Calculated properties

Formula & System & Method & Remark & Energy of the transition state less that on the clean surface, both relative to the gas [eV] \\
\hline
the reaction Ru(EtCp)2* → Ru(EtCp)* + (EtCp)* on Ru(0001) precovered with 0.6 (EtCp) per nm² & 1.59 nm² cell & optB88-vdW//rev-vdW-DF2 & the same calculation in rev-vdW-DF2 missed its lab check on clean surfaces' barriers; the clean surface's value is doubtful; DFT didn't follow the whole path & -0.14 \\